DFT results

Within r2SCAN ΔSCF on HSE06 geometries, a Si atom (bonded to 4 O at 1.61 to 1.64 Å; 4.3 Å from the defect's centre; 2.5 Å into the amorphous SiO2 from the Si/SiO2 interface at the channel's lower face) at interstitial H (charge -1; 1.8 Å into the amorphous SiO2 from the SiO2/Hf0.5Zr0.5O2 interface nearest the channel's lower face) in a stack of Hf0.5Zr0.5O2/SiO2 on Si(001) (remark: atoms' shifts narrowly missed their lab check; one small model of the interface; the frozen core made Si's shifts 12% too large in test molecules; includes this model's interface dipole) is found to have a silicon 2p core-electron binding energy relative to its average inside the Si with the defect absent of 2.49 eV. A Si atom (bonded to 1 O at 1.64 Å and 3 Si at 2.35 to 2.37 Å; bonded to the added O; 1.1 Å into the Si0.75Ge0.25 from the interface) at an N dangling bond (backed by two Si) with O in place of the N (charge 0; 0.1 Å into the amorphous SiO2 from the interface) in a stack of nitrided SiO2 on Si0.75Ge0.25(110) with the in-plane lattice constant of Si was studied in HSE06 ΔSCF (remark: atoms' shifts narrowly missed their lab check; one small model of the interface; the frozen core made Si's shifts 12% too large in test molecules), where its Si 2p CLS vs. the same atom with the defect absent equals 0.46 eV. A Si atom (bonded to 4 O at 1.59 to 1.70 Å; 2.7 Å from the defect's centre; 1.6 Å into the amorphous SiO2 from the interface) at an O vacancy with added 2 H (charge +4; 0.3 Å into the amorphous HfO2 from the interface) in a stack of amorphous HfO2/amorphous SiO2 heterostructure was studied in PBEsol ΔSCF on HSE06 geometries (remark: atoms' shifts narrowly missed their lab check; one small model of the interface; includes a wider rearrangement of the stack; an unsure alignment; the passivant doesn't stay bonded at the defect; the frozen core made Si's shifts 12% too large in test molecules), where its Si 2p CLS vs. the same atom with the defect absent equals 2.14 eV, its Si 2p chemical shift due to initial-state effects, relative to the same atom in the defect-free system equals 2.06 eV and its core-hole screening contribution to the Si 2p shift with respect to the same atom in the absence of the defect equals 0.08 eV. Within PBEsol ΔSCF on HSE06 geometries, a Si atom (bonded to 4 C at 1.84 to 1.88 Å; bonded to the added C; 5.8 Å into the 4H-SiC from the interface at the Si face (0001) of 4H-SiC) at interstitial C (charge +1; spin moment 1 μB; 6.8 Å into the 4H-SiC from the interface at the Si face (0001) of 4H-SiC) in a stack of SiO2/4H-SiC (polar faces) (remark: atoms' shifts narrowly missed their lab check; one small model of the interface; the mean of any spin-split line; the frozen core made Si's shifts 12% too large in test molecules) is found to have a Si 2p core-level shift (CLS) referenced to the average binding energy inside the 4H-SiC with the defect absent of 0.42 eV. Within PBEsol ΔSCF on HSE06 geometries, a Si atom (bonded to 2 O at 1.65 to 1.66 Å and 2 Si at 2.30 to 2.32 Å; 2.5 Å from the defect's centre; 0.8 Å into the Si0.5Ge0.5 from the interface) at interstitial H (charge -1; 3.3 Å into the Si0.5Ge0.5 from the interface) in a stack of SiO2/Si0.5Ge0.5(001) strained to Si (remark: atoms' shifts narrowly missed their lab check; one small model of the interface; the alloy is an ordered stand-in; the frozen core made Si's shifts 12% too large in test molecules) is found to have an EB(Si 2p) − ⟨EB⟩(Si 2p inside defect-free Si0.5Ge0.5) of 0.86 eV, an initial-state contribution to the Si 2p core-level shift relative to the mean line position inside defect-free Si0.5Ge0.5 of 0.16 eV and a Si 2p core-level shift due to final-state screening, measured from the interior average of the Si0.5Ge0.5 with the defect absent of 0.70 eV. Within HSE06 ΔSCF, a Si atom (bonded to 1 F at 1.60 Å, 1 O at 1.62 Å, 1 Si at 2.32 Å and 1 Ge at 2.37 Å; bonded to the added F; 0.5 Å into the Si0.5Ge0.5 from the Si0.5Ge0.5/SiO2 interface at the channel's lower face) at a Si dangling bond (backed by one Ge, one O and one Si) with added F (charge 0; 0.2 Å into the amorphous SiO2 from the Si0.5Ge0.5/SiO2 interface at the channel's lower face) in a stack of HfO2/SiO2 on strained Si0.5Ge0.5(001) lattice-matched in plane to Si (remark: atoms' shifts narrowly missed their lab check; one small model of the interface; the alloy is an ordered stand-in; the frozen core made Si's shifts 12% too large in test molecules) is found to have an EB(Si 2p) − ⟨EB⟩(Si 2p inside defect-free Si0.5Ge0.5) of 1.85 eV. A Si atom (bonded to 1 O at 1.66 Å, 1 S at 2.12 Å and 2 Si at 2.34 to 2.35 Å; bonded to the added S; 1.2 Å into the Si from the interface) at a regular Si-Si bond with added S (charge 0; 0.9 Å into the Si from the interface) in a stack of nitrided SiO2/Si(001) was studied in PBEsol ΔSCF on HSE06 geometries (remark: atoms' shifts narrowly missed their lab check; one small model of the interface; the frozen core made Si's shifts 12% too large in test molecules), where its silicon 2p core-electron binding energy relative to its average inside the Si with the defect absent equals 1.30 eV, its initial-state (IS) core-level shift ΔEIS of Si 2p, with the mean binding energy inside the defect-free silicon taken as zero equals 0.93 eV and its final-state component of the Si 2p CLS (vs. defect-free Si interior average) equals 0.37 eV. Within PBEsol ΔSCF on HSE06 geometries, a Si atom (bonded to 1 O at 1.62 Å, 1 N at 1.84 Å and 2 Si at 2.41 to 2.44 Å; bonded to the added N; 0.8 Å into the Si from the interface) at a Si dangling bond (backed by three Si) with N in place of the Si (charge 0; 1.2 Å into the Si from the interface) in a stack of HfO2 on Si(001) (remark: atoms' shifts narrowly missed their lab check; one small model of the interface; the frozen core made Si's shifts 12% too large in test molecules) is found to have a silicon 2p core-electron binding energy relative to its average inside the Si with the defect absent of 1.09 eV, an initial-state (IS) core-level shift ΔEIS of Si 2p, with the mean binding energy inside the defect-free silicon taken as zero of 0.70 eV and a final-state component of the Si 2p CLS (vs. defect-free Si interior average) of 0.39 eV. A Si atom (bonded to 2 N at 1.81 to 1.84 Å and 2 Si at 2.25 to 2.31 Å; 1.1 Å from the defect's centre; 3.7 Å into the amorphous Si3N4 from the interface at the N face (000-1) of Al0.25Ga0.75N) at an N vacancy (charge 0; spin moment 1 μB; 3.7 Å into the amorphous Si3N4 from the interface at the N face (000-1) of Al0.25Ga0.75N) in a stack of Si3N4 on the polar faces of Al0.25Ga0.75N was studied in PBEsol ΔSCF on HSE06 geometries (remark: atoms' shifts narrowly missed their lab check; one small model of the interface; the mean of any spin-split line; the carrier is trapped on other atoms nearby; the frozen core made Si's shifts 12% too large in test molecules), where its ΔEB(Si 2p) referenced to the average line position inside the a-Si3N4 layer without the defect equals -0.96 eV. Within PBEsol ΔSCF on r2SCAN geometries, a Si atom (bonded to 4 O at 1.57 to 1.67 Å; 3.0 Å from the defect's centre; 4.5 Å into the amorphous SiO2 from the electrode's outer plane) at Mg on Si's site (3.2 Å into the amorphous SiO2 from the electrode's outer plane) in a stack of Mo(110)/a-SiO2/Mo(110) (+1.8 O/nm²) (remark: atoms' shifts narrowly missed their lab check; one small model of the interface; the stack has a lower, rebuilt form; includes a wider rearrangement of the stack; the shift's zero is unsure by a few tenths of an eV; the frozen core made Si's shifts 12% too large in test molecules) is found to have a Si 2p CLS vs. the mean BE 3–5.5 Å from the metal in defect-free a-SiO2 of -0.47 eV, a Si 2p binding-energy shift excluding final-state screening, referenced to the average 3 to 5.5 Å from the metal in amorphous SiO2 without the defect of -0.54 eV and a core-hole screening contribution to the Si 2p binding energy shift, referenced to the average over sites 3–5.5 Å from the metal in defect-free a-SiO2 of 0.07 eV. A Si atom (bonded to 4 C at 1.86 to 1.91 Å; 3.6 Å from the defect's centre; 3.3 Å into the 4H-SiC from the interface at the Si face (0001) of 4H-SiC) at interstitial H (charge -1; 5.2 Å into the 4H-SiC from the interface at the Si face (0001) of 4H-SiC) in a stack of Al2O3 on (0001)-oriented SiC (4H polytype) was studied in PBEsol ΔSCF on HSE06 geometries (remark: atoms' shifts narrowly missed their lab check; one small model of the interface; the frozen core made Si's shifts 12% too large in test molecules), where its Si 2p core-level shift (CLS) referenced to the average binding energy inside the 4H-SiC with the defect absent equals -0.35 eV, its initial-state term of the Si 2p XPS chemical shift, measured from the mean peak position within the 4H-SiC of the defect-free model equals -0.38 eV and its screening term in ΔEB(Si 2p), with the mean line inside the defect-free 4H-SiC taken as zero equals 0.03 eV. A Si atom (bonded to 1 Cl at 2.07 Å, 2 Si at 2.36 to 2.43 Å and 1 Ge at 2.41 Å; bonded to the added Cl; 0.5 Å into the Si0.75Ge0.25 from the Si0.75Ge0.25/SiO2 interface at the channel's upper face) at a Si dangling bond (backed by two Si and one Ge) with added Cl (charge 0; 0.5 Å into the amorphous SiO2 from the Si0.75Ge0.25/SiO2 interface at the channel's upper face) in a stack of HfO2/SiO2 on Si0.75Ge0.25(001) strained to Si was studied in PBEsol ΔSCF on HSE06 geometries (remark: atoms' shifts narrowly missed their lab check; one small model of the interface; the alloy is an ordered stand-in; the frozen core made Si's shifts 12% too large in test molecules), where its Si 2p CLS vs. the same atom with the defect absent equals 0.67 eV, its Si 2p chemical shift due to initial-state effects, relative to the same atom in the defect-free system equals 0.69 eV and its core-hole screening contribution to the Si 2p shift with respect to the same atom in the absence of the defect equals -0.02 eV. B_Si-S_C in 4H-SiC (4H polytype, charge +1, on the Si site with 4 C at 1.88 to 1.89 Å and the C site with 4 Si at 1.88 to 1.90 Å, atom: Si with 3 C at 1.84 Å and 1 S at 2.18 Å, 2.2 Å from the defect) was studied in HSE06 ΔSCF on r2SCAN geometries (remark: such values missed their lab check; the frozen core may make Si's shifts 10 to 20% too large), where its Si 2p XPS chemical shift vs. the equivalent site in the defect-free crystal equals 0.96 eV and its Si 2p core-level binding energy shift relative to the average over Si sites in the perfect crystal equals 0.94 eV. Within HSE06 ΔSCF, a Si atom (bonded to 4 N at 1.70 to 1.84 Å; 1.9 Å from the defect's centre; 3.6 Å into the amorphous Si2N2O from the other interface) at an N vacancy (charge +1; 4.6 Å into the amorphous Si2N2O from the interface) in a stack of Si2N2O/Si(001) stack (remark: atoms' shifts narrowly missed their lab check; one small model of the interface; the frozen core made Si's shifts 12% too large in test molecules) is found to have a Si 2p CLS vs. the same atom with the defect absent of 0.43 eV. A Si atom (bonded to 2 O at 1.63 to 1.65 Å and 2 Si at 2.36 to 2.38 Å; bonded to the added O; 0.4 Å into the Si from the Si/SiO2 interface at the channel's lower face) at a Si dangling bond (backed by two Si and one O) with added OH (charge 0; 0.7 Å into the amorphous SiO2 from the Si/SiO2 interface at the channel's lower face) in a stack of La-doped HfO2/SiO2 dielectric stack on the (001) surface of silicon was studied in HSE06 ΔSCF (remark: atoms' shifts narrowly missed their lab check; one small model of the interface; the frozen core made Si's shifts 12% too large in test molecules), where its Si 2p CLS vs. the same atom with the defect absent equals 0.46 eV. A Si atom (bonded to 3 O at 1.59 to 1.60 Å and 1 F at 1.61 Å; bonded to the added F; 3.4 Å into the amorphous SiO2 from the interface) at an O vacancy with added 2 F (charge 0; 1.8 Å into the amorphous SiO2 from the interface) in a stack of amorphous SiO2 on amorphous InGaZnO4 (model 2) was studied in HSE06 ΔSCF (remark: atoms' shifts narrowly missed their lab check; one small model of the interface; the frozen core made Si's shifts 12% too large in test molecules), where its ΔEB(Si 2p) referenced to the average line position inside the a-SiO2 layer without the defect equals 0.01 eV. Hf_Si-Vac_N in β-Si3N4 (space group P63/m) (charge -3, on the N site with 3 Si at 1.73 to 1.74 Å, atom: Si with 3 N at 1.82 to 1.84 Å, 1.6 Å from the defect) was studied in PBEsol ΔSCF on r2SCAN geometries (remark: such values missed their lab check; the frozen core may make Si's shifts 10 to 20% too large), where its EB(Si 2p) − EB(Si 2p, perfect crystal) equals -3.24 eV. Within r2SCAN ΔSCF on HSE06 geometries, a Si atom (bonded to 3 O at 1.65 to 1.67 Å and 1 Si at 2.38 Å; 1.4 Å from the defect's centre; 1.6 Å into the amorphous SiO2 from the interface) at an O vacancy (charge 0; 0.4 Å into the amorphous SiO2 from the interface) in a stack of SiO2 film on Si3N4 (remark: atoms' shifts narrowly missed their lab check; one small model of the interface; the frozen core made Si's shifts 12% too large in test molecules) is found to have a Si 2p CLS vs. the same atom with the defect absent of -0.83 eV. Within PBEsol ΔSCF on HSE06 geometries, a Si atom (bonded to 4 Si at 2.34 to 2.43 Å; 2.3 Å from the defect's centre; 2.0 Å into the Si from the interface) at a Si vacancy (charge -1; spin moment 1 μB; 3.4 Å into the Si from the interface) in a stack of pseudomorphic Si0.5Ge0.5 on Si(001) (remark: atoms' shifts narrowly missed their lab check; one small model of the interface; the mean of any spin-split line; atoms move off their sites; the frozen core made Si's shifts 12% too large in test molecules) is found to have a Si 2p CLS vs. the same atom with the defect absent of -0.34 eV. Si_Ga-Zn_Ga in β-Ga2O3 (charge 0, on the Ga site with 4 O at 1.84 to 1.87 Å, atom: Si with 4 O at 1.62 to 1.67 Å, part of the defect) was studied in r2SCAN ΔSCF (remark: such values missed their lab check; the frozen core may make Si's shifts 10 to 20% too large), where its Si 2p XPS chemical shift vs. Si on the Ga site (q = +1) equals -0.52 eV, its initial-state contribution to the Si 2p core-level shift relative to substitutional Si on the Ga site in charge state +1 equals -0.52 eV and its final-state screening term in ΔEB(Si 2p) relative to Si_Ga(q = +1) equals 0.00 eV. Within HSE06 ΔSCF, a Si atom (bonded to 3 O at 1.59 to 1.85 Å and 1 Ga at 2.51 Å; 1.8 Å from the defect's centre; 0.9 Å into the amorphous SiO2 from the interface) at an N vacancy (charge +1; 0.6 Å into the GaN from the interface) in a stack of SiO2 on (1-100)-oriented GaN (remark: atoms' shifts narrowly missed their lab check; one small model of the interface; atoms move off their sites; the frozen core made Si's shifts 12% too large in test molecules) is found to have a ΔEB(Si 2p) referenced to the average line position inside the a-SiO2 layer without the defect of 0.02 eV. Within HSE06 ΔSCF, a Si atom (bonded to 1 O at 1.68 Å and 3 Si at 2.39 to 2.49 Å; 1.3 Å from the defect's centre; 0.3 Å into the Si from the Si/SiO2 interface at the channel's upper face) at an O vacancy (charge 0; 0.1 Å into the amorphous SiO2 from the Si/SiO2 interface at the channel's upper face) in a stack of ZrO2/SiO2 (IL)/Si(001) (remark: atoms' shifts narrowly missed their lab check; one small model of the interface; the frozen core made Si's shifts 12% too large in test molecules) is found to have a silicon 2p core-electron binding energy relative to its average inside the Si with the defect absent of 1.37 eV. A Si atom (bonded to 2 O at 1.63 to 1.71 Å, 1 N at 1.76 Å and 1 Si at 2.56 Å; 1.4 Å from the defect's centre; 2.0 Å into the amorphous SiO2 from the electrode's outer plane) at an O vacancy (2.0 Å into the amorphous SiO2 from the electrode's outer plane) in a stack of TiN(001)/a-SiO2/TiN(001) stack with 1.7 extra O atoms per nm² was studied in r2SCAN ΔSCF (remark: atoms' shifts narrowly missed their lab check; one small model of the interface; the frozen core made Si's shifts 12% too large in test molecules), where its Si 2p CLS vs. the same atom with the defect absent equals -0.79 eV. A Si atom (bonded to 1 H at 1.58 Å, 1 O at 1.66 Å, 1 F at 1.70 Å and 2 Si at 2.34 to 2.39 Å; bonded to the added F; 0.9 Å into the Si from the interface) at a regular Si-Si bond with added F (charge -1; 1.0 Å into the Si from the interface) in a stack of Si4O5N2/Si(001) stack was studied in HSE06 ΔSCF (remark: atoms' shifts narrowly missed their lab check; one small model of the interface; atoms move off their sites; a bond of the stack has broken; the frozen core made Si's shifts 12% too large in test molecules), where its Si 2p CLS vs. the same atom with the defect absent equals -0.70 eV.